Calculated properties

DFT (PBEsol) gives CdZn2HgSeTe3 (Cm) (remark: without LO-TO splitting) a highest phonon wavenumber at q = 0 (without LO–TO splitting) of 185 cm^-1.
DFT (PBEsol) gives Sr2ThLi2S5 (C2/m, monoclinic) a minimum optical phonon frequency ω_min at the Γ point (imaginary modes negative) of 68.98 cm^-1, an average ε∞ of 5.558 and a static refractive index n(0) averaged over directions of 2.357.
vdW-DF3-opt2 predicts that NaGeSb (P3m1, trigonal) has an E_form of -0.19 eV per atom.
HISS gives VWCN (Amm2) a calculated band gap Eg of 0.00 eV.
hybrid DFT (HSE06) predicts that Co3PtN (Pm-3m, cubic) (+2% biaxial strain in the (001) plane, other dimensions held) has a calculated band gap Eg of 0.00 eV.
DFT (PBEsol) predicts that V4C3 (C2/m, monoclinic) has a minimum optical phonon frequency ω_min at the Γ point (imaginary modes negative) of 231.1 cm^-1, a λ of 0.339 and an average distance an electron travels between collisions at 300 K of 5.581 nm.
PET-MAD-S 1.6 (machine-learned potential) predicts that MgCdTeS (Pm) has a minimum optical phonon frequency ω_min at the Γ point (imaginary modes negative) of 27.89 cm^-1.
DFT (PBEsol) predicts that Sc4OSe3 (Cmmm, orthorhombic) (on the lattice of Sc4CSe3) (remark: doubtful) has an intrinsic resistivity at 300 K of 112.4 μΩ·cm.